Computed values

With GGA-PBEsol, we obtain for an isolated Ru adatom at the B step of Ru(0001) (triangular microfacet) whose edge row has Mg in every third site (remark: the adatom is metastable, as it's lower once it enters or rearranges the surface; functionals disagree on its spin; the added element's arrangement is assumed) a distance to the nearest Ru atom (at the step's foot) of 2.47 Å, a Bader charge (at the step's foot) of -0.08 e and a magnitude of its Hirshfeld spin moment (at the step's foot) of 0.00 μB.